DFT results

Task: estimate the vdW-DF3-opt2 result for Pb3(BO3)2 [C2/m].
Answer: volume per atom 15 Å^3/atom